Computed values

HSE06 gives HgPbSnO$_{2}$Cl$_{2}$ in Cm (remark: doubtful: it includes the strain energy of another functional's geometry) an enthalpy of mixing ΔH$_{mix}$ from the C2/m end members Pb$_{2}$HgO$_{2}$Cl$_{2}$ and Sn$_{2}$HgO$_{2}$Cl$_{2}$ of -2.860 meV/atom.